DFT results

InCrO2 (R-3m), (11-20) surface, 6.0 Å film | hybrid DFT (HSE06) | theoretical band gap: 0.39 eV
MoP (P3m1), Bi at the Mo position, on 1 of 18 sublattice sites | PET-MAD-S 1.6 (machine-learned potential) | substitution energy: 5.63 eV
A15 Nb$_{3}$Ge (Pm-3n) | hybrid DFT (HSE06) | density of states within about 0.4 eV of the Fermi level: 0.907 states/eV per atom
PdK$_{2}$S$_{2}$ (Cmc2$_{1}$), (010) facet, thickness t = 22.9 Å | DFT-PBEsol | surface energy: 0.54 J/m2